{"formula": "B1 MgO", "case": "vacancy-Na pair (VMg–NaMg), charge 0, spin 3/2, about Cs symmetry, nucleus: Mg with 6 O at 2.00 to 2.22 Å, 4.7 Å from the atom with the most spin", "xc": "DD-PBE0 on HSE06 geometries", "²⁵Mg NQCC [MHz]": 6.26, "integrated spin magnetization in the atom's Voronoi volume [electrons]": 0.009}